Computed values

Task: estimate the r2SCAN+rVV10 with HSE06 band edges result for Fm-3m BaO(100) on I-42d ZnGeAs2(100).
Answer: VBO (BaO relative to ZnGeAs2) -2.25 eV and CBO (BaO relative to ZnGeAs2) -0.0468 eV

Q: What does r2SCAN+rVV10 give for cubic Ag(100) on an orthorhombic BiCuS2(001) substrate?
A: The closest atomic contact across the interface is 2.63 angstrom and the interface dipole is -0.357 eV.